Simulation summary

r2SCAN+rVV10 run on Q³ α-cristobalite SiO₂(101) surface (4.9 SiOH nm⁻²), band of the O-H stretch of OH bonded to Si (one mode per cell) at the reacting site before the step O-Ru(C5H5)* + HCOOH → O-Ru(O2CH)* + CpH (earlier: RuCp2 binds at O-H and loses Cp as CpH), A_cell = 1.6 nm² finished: average length of the bonds undergoing the stretching vibration = 0.964 angstrom, Cartesian interatomic force constant along the bond = 49.0 eV/Å²